formula; symmetry; case; functional; result
rhombohedral ZnAgNiSr; R3m; -; DFT (PBEsol); lowest zone-center optical phonon frequency (negative if imaginary) 76.68 cm⁻¹
tetragonal VAgBeO4; I-4; -; r2SCAN+D3(BJ); "lowest zone-center optical phonon frequency (negative if imaginary) 78.05 cm⁻¹; ⟨ε∞⟩ 4.149; static refractive index n(0) averaged over directions 2.037; birefringence n∥ − n⊥ relative to the optic axis -0.207"
L12 Pd3Ti; -; (001) biaxial strain, ε = +2%; MEAM (force field); lowest zone-center optical phonon frequency (negative if imaginary) 118.6 cm⁻¹
rhombohedral Zn2KBO3Cl2; R32; (0001) biaxial strain, ε = +0.75%; SevenNet-l3i5 (machine-learned potential); lowest zone-center optical phonon frequency (negative if imaginary) 41.38 cm⁻¹
rhombohedral AgSr; R-3m; -; r2SCAN meta-GGA; lowest zone-center optical phonon frequency (negative if imaginary) 58.98 cm⁻¹
trigonal IrRuMoO6; P3m1; (0001) biaxial strain, ε = -0.5%; r2SCAN meta-GGA; lowest zone-center optical phonon frequency (negative if imaginary) 152.2 cm⁻¹
tetragonal CaSrSb; I4/mmm; at 4 GPa; DFT (PBEsol); lowest zone-center optical phonon frequency (negative if imaginary) 66.30 cm⁻¹
HfTaAg; P4/nmm; -; MACE-MPA-0 (machine-learned potential); lowest zone-center optical phonon frequency (negative if imaginary) 64.14 cm⁻¹